{"compound": "bare, unpassivated (110) NiAl", "system": "C atom (bonded to O and Co; one of 2 alike) of intact adsorbed Co(CO)3(NO), 1.08 nm⁻² coverage", "method": "r²SCAN ΔSCF on r²SCAN+rVV10 geometries", "remark": "not checked against measurements", "core-level C 1s binding-energy shift (relative to C bonded to O and Co in gaseous Co(CO)3(NO), after adding the adsorbate-free surface's work function) [eV]": -2.67, "initial-state part of the C 1s shift (relative to C bonded to O and Co in gaseous Co(CO)3(NO), after adding the adsorbate-free surface's work function) [eV]": -0.01, "final-state (screening) part of the C 1s shift (relative to C bonded to O and Co in gaseous Co(CO)3(NO), after adding the adsorbate-free surface's work function) [eV]": -2.66}
{"compound": "hydroxylated alpha-phase Al2O3 (0001) with 15.3 × 10¹⁴ bridging OH groups per cm²", "system": "C atom (in C6H16HfN2; bonded to 2 H, N and C; C-N 1.45 Å, C-C 1.53 Å) of the adsorbed product of the step O-H* + O-Hf(NEtMe)3* → (O)2Hf(NEtMe)2* + HNEtMe (earlier: Hf(NEtMe)4 binds at O-H and loses NEtMe as HNEtMe), 0.73 nm⁻² coverage", "method": "HSE06 ΔSCF on r²SCAN+rVV10 geometries", "remark": "not checked against measurements; the product may have lower forms", "core-level C 1s binding-energy shift (relative to C bonded to 2 H, N and C in gaseous Hf(NEtMe)4) [eV]": -0.83}
{"compound": "amorphous SiO2 with 2.1 OSiMe3 and 2.1 OH per nm²", "system": "C atom (in C2H4O2; bonded to 2 O and C, and to C of the surface) of reacted acetic acid (turned into C3H7O2 (with CH3 from the slab, on Si)), 0.69 nm⁻² coverage", "method": "PBEsol ΔSCF on r²SCAN+rVV10 geometries", "remark": "not checked against measurements; one small patch, and a learned potential made the glass; the surface is metastable, as it has a lower form; other products may be lower", "core-level C 1s binding-energy shift (relative to C bonded to 2 O and C in gaseous AcOH) [eV]": -2.48}
{"compound": "bare, unpassivated (110) RuAl", "system": "C atom (bonded to H, 2 C and Ru, and to Ru of the surface) of intact adsorbed Ru(EtCp)2, 1.00 nm⁻² coverage", "method": "PBEsol ΔSCF on r²SCAN+rVV10 geometries", "remark": "not checked against measurements; partly dissociated, with a bond stretched by over 18%; at best metastable, as a reacted form is lower", "core-level C 1s binding-energy shift (relative to C bonded to H, 2 C and Ru in gaseous Ru(EtCp)2, 1.43, 1.43 and 2.18 Å from its heavy neighbours, after adding the adsorbate-free surface's work function) [eV]": -0.22}
{"compound": "β-Ga2O3", "space_group": "C2/m", "system": "C on O's site next to Cl on O's site, charge -1, on the O site with 4 Ga at 1.87 to 2.07 Å and the O site with 3 Ga at 1.84 to 1.94 Å, atom: C with 4 Ga at 1.88 to 1.95 Å, part of the defect", "method": "HSE06 ΔSCF on r²SCAN geometries", "remark": "such values missed their lab check", "core-level C 1s binding-energy shift (relative to interstitial C at charge +4) [eV]": -11.89}
{"compound": "bare Cu(111)", "system": "C atom (bonded to 2 H, N and C) of intact adsorbed BuNH2, coverage 1.14 per nm²", "method": "RPBE ΔSCF on r²SCAN+rVV10 geometries", "remark": "not checked against measurements; the hole is probably overscreened in this small cell", "core-level C 1s binding-energy shift (relative to C bonded to 2 H, N and C in gaseous BuNH2, after adding the adsorbate-free surface's work function) [eV]": -0.62}
{"compound": "Ir(111) with a quarter monolayer of O adsorbed at fcc hollows in a (2×2) pattern", "system": "C atom (in C2H5Ga; bonded to 3 H and C) of reacted GaEt3 (split into C2H5Ga (on Ir and O), C2H5 (on O) and C2H5 (on Ir)), 0.98 nm⁻² coverage", "method": "PBEsol ΔSCF on r²SCAN+rVV10 geometries", "remark": "not checked against measurements; other products may be lower", "core-level C 1s binding-energy shift (relative to C bonded to 3 H and C in gaseous GaEt3, after adding the adsorbate-free surface's work function) [eV]": -0.54}
{"compound": "bare Ge(100), with buckled dimers (p(2×2))", "system": "C atom (bonded to H and 2 C; one of 3 alike) of intact adsorbed pyridine, coverage 0.78 per nm²", "method": "HSE06 ΔSCF on r²SCAN+rVV10 geometries", "remark": "not checked against measurements; less sure, as electrons probably drifted into a level that the hole pulls down", "core-level C 1s binding-energy shift (relative to C bonded to H and 2 C in gaseous pyridine, 1.39 and 1.39 Å from its heavy neighbours) [eV]": -0.29}
{"compound": "bare, unpassivated (10-10) GaN", "system": "C atom (bonded to 2 C and N) of intact adsorbed aniline, 1.01 nm⁻² coverage", "method": "PBEsol ΔSCF on r²SCAN+rVV10 geometries", "remark": "not checked against measurements; less sure, as electrons probably drifted into a level that the hole pulls down", "core-level C 1s binding-energy shift (relative to C bonded to N and 2 C in gaseous aniline) [eV]": 0.00}
{"compound": "Ru(0001) surface with a 1/4 ML p(2×2) oxygen adlayer in hcp hollow sites", "system": "C atom (in CH3In; bonded to 3 H and In) of reacted InMe3 (split into CH3In (on Ru) and 2 × CH3 (on Ru)), 0.99 nm⁻² coverage", "method": "RPBE ΔSCF on r²SCAN+rVV10 geometries", "remark": "not checked against measurements; other products may be lower", "core-level C 1s binding-energy shift (relative to C bonded to 3 H and In in gaseous InMe3, after adding the adsorbate-free surface's work function) [eV]": -0.46}
{"compound": "atomistic model 4 of SiO2 on the basal planes of 4H-SiC", "system": "C atom (bonded to 1 F at 1.39 Å and 3 C at 1.63 Å; bonded to the added F; 0.9 Å into the 4H-SiC from the interface at the Si face (0001) of 4H-SiC) at a C dangling bond (backed by three C, a C on a Si site of the top layer) with added F (charge 0; 0.2 Å into the 4H-SiC from the interface at the Si face (0001) of 4H-SiC) in a stack", "method": "PBEsol ΔSCF on HSE06 geometries", "remark": "atoms' shifts narrowly missed their lab check; one small model of the interface", "core-level C 1s binding-energy shift (relative to the mean line inside the 4H-SiC without the defect) [eV]": 4.64, "initial-state part of the C 1s shift (relative to the mean line inside the 4H-SiC without the defect) [eV]": 4.21, "final-state (screening) part of the C 1s shift (relative to the mean line inside the 4H-SiC without the defect) [eV]": 0.43}
{"compound": "amorphous InGaZnO4 with 6.9 OH groups/nm²", "system": "C atom (bonded to 2 H, C and Ga; one of 3 alike) of intact adsorbed GaEt3, 0.86 nm⁻² coverage", "method": "PBEsol ΔSCF on r²SCAN+rVV10 geometries", "remark": "not checked against measurements; one small patch, and a learned potential made the glass; the surface is metastable, as it has a lower form", "core-level C 1s binding-energy shift (relative to C bonded to 2 H, C and Ga in gaseous GaEt3) [eV]": -1.40}